Calculated properties

cubic zinc sulphide, pair made of an aluminum substitutional on zinc and a hydrogen interstitial defect, charge 0, C3v symmetry, local vibrational mode: the 3rd highest of 5, 2-fold degenerate / HSE06 at r2SCAN's lattice / ω$_{harm}$ (64-site cell, 1 k-point) 429 cm-1